Compound & Case & Theory & Remark & Result \\
\hline
amorphous InGaZnO4 of low density (5.53 g/cm³) & Ga atom (bonded to 5 O; 3.69 Å from the defect) at interstitial H (charge -1; as a hydroxyl; nearest metals Zn at 2.3 Å, Zn at 2.4 Å, Ga at 3.0 Å, In at 3.0 Å and Zn at 3.0 Å) & LAK on r²SCAN geometries & such values missed their lab check; a learned potential made the glass; metals trap two of the electrons, and in HSE06 such forms are almost never as stable as charge +1; includes a lasting rearrangement of the glass & ⁷¹Ga quadrupolar coupling constant C_Q -5.9 MHz \\
an O vacancy in amorphous In-Ga-Zn oxide (In:Ga:Zn = 1:2:1) & 171-atom sample no. 4 & r²SCAN & a learned potential made the glass; not checked against measurements & mean O-site energy relative to the most stable form identified, over all O sites, +2 charge state, local relaxations only 2.25 eV; σ(E) across all O sites, charge state +2, local relaxation only 0.93 eV \\
HF attack on a SiH(GeH$_3$)$_2$-GeH$_3$ cluster representing SiGe with Si–Ge bond rupture in aqueous medium & 3 additional explicit water molecules, 1 M etchant, associative mechanism & ωB97M-V/SMD//B3LYP-D4 & this method missed its lab check & reactant complex (RC) electronic energy relative to infinitely separated reactants -23.4 kJ/mol; electronic energy of the first transition structure (Si–F formation accompanied by 2 H transfers) measured from the reactants at infinite separation 31.4 kJ/mol; electronic energy of the first intermediate (adduct) relative to the separated reactants 29.6 kJ/mol; electronic energy of the second transition state (Si–Ge bond breaking with hydrogen transfer) with respect to the isolated reactants 58.7 kJ/mol; electronic energy of the second intermediate (bond cleaved, new group on the central atom) relative to the separated reactants 52.2 kJ/mol; electronic energy of TS3 (H transfer) relative to the separated reactants 54.6 kJ/mol \\
gas-phase reaction MoBr3 → MoBr2 + Br & - & r²SCAN+rVV10//PBE0-D3(BJ) & not checked against measurements & Δ$_r$H(298 K) 334.3 kJ/mol \\
bulk diffusion of Ge in fcc Al & - & r²SCAN & this method missed its lab check & energy difference between substitutional Ge and the most stable state of Ge there 0.00 eV; excess energy of the Ge_Al–V_Al defect complex over the most favorable Ge state there 0.58 eV \\
*Ti(C$_2$H$_4$)Br$_3$ → *TiBr$_3$ + *C$_2$H$_4$ on the Al-terminated (110) facet of Al$_3$Ti & - & harmonic transition-state theory on rev-vdW-DF2 & this method missed its lab check on barriers & log10 of the rate constant of the forward reaction in s⁻¹ at 200 °C 7.7; log10 of the rate constant of the forward reaction in s⁻¹ at 300 °C 8.7; log10 of the rate constant of the forward reaction in s⁻¹ at 400 °C 9.4 \\
gas-phase electron-impact dissociative ionization AsS + e⁻ → As⁺ + S + 2e⁻ & - & ωB97M-V//ωB97X-D3(BJ) & not checked against measurements; an atom's spin-orbit lowering may be too small & thermochemical threshold E$_{th}$(0 K) 13.59 eV \\
MgO(100) slab with 0.7 HCl per nm² adsorbed on its originally bare surface & 1.41 nm² supercell & r²SCAN+rVV10 & - & mean Bader charge before modification of surface O bonded to 1 H of the added atoms -1.74 e; ⟨q$_{Bader}$⟩ after modification, surface O coordinated by 1 added H -1.57 e; average initial length of the O–Mg back bonds left unbroken by the modification, for surface O atoms that bond to 1 added H 2.103 Å; final mean length of surviving O–Mg back bonds at surface O coordinated by 1 added H 2.212 Å \\